lutetium oxide chloride in R3̄m by rev-vdW-DF2 => net magnetic moment 0.00 μB/atom
K1 Mo1 O6 Ta1 in Pm by r2SCAN meta-GGA => net magnetic moment 0.00 μB/atom
Cd1 In2 Na1 in R3̄m by r²SCAN+rVV10 => net magnetic moment 0.00 μB/atom
bismuth(III) fluoride in Fm3̄m by GGA-PBE => net magnetic moment 0.00 μB/atom
Hg1 Na2 S2 in P2₁/c by r²SCAN+rVV10 => net magnetic moment 0.00 μB/atom
Ca5 In1 Sb2 in I4/mcm by r²SCAN+rVV10 => net magnetic moment 0.04 μB/atom
O9 P2 Sr4 Ti5 in P4/mmm by r2SCAN meta-GGA => net magnetic moment 0.00 μB/atom
Cl1 In1 K1 in P4/nmm by r²SCAN+rVV10 => net magnetic moment 0.00 μB/atom